Calculated properties

| compound | symmetry | system | functional | result |
|---|---|---|---|---|
| monoclinic Mg$_{4}$Pd$_{4}$Si$_{3}$ | C2/c, No. 15 | - | r2SCAN meta-GGA | Pd–Si nearest-neighbor distance 2.36 angstrom; Mg–Si nearest-neighbor distance 2.77 angstrom |
| terbium ruthenium phosphide TbRu2P2 | I4/mmm | - | r2SCAN meta-GGA | ħω_p (intraband, unscreened) 4.37 eV; smallest eigenvalue of the unscreened plasma frequency tensor 3.76 eV; solar absorptance α$_{s}$ (opaque) 48 %; daylight transmission at 10 nm thickness 32 %; average interband dielectric loss factor ε″ over the 800–2500 nm band 22 |
| CaRuAl11 | C2/m | 99Ru Mössbauer spectrum | r2SCAN meta-GGA | Ru isomer shift relative to Ru metal -0.41 mm/s; Ru quadrupole coupling constant 0.07 mm/s; EFG V$_{zz}$ (Ru) 0.91 ×10²¹ V/m²; η of the EFG at Ru 0.89 |
| orthorhombic ZrPdGe | Pnma, No. 62 | - | r2SCAN meta-GGA | E$_{form}$ -0.95 eV/atom |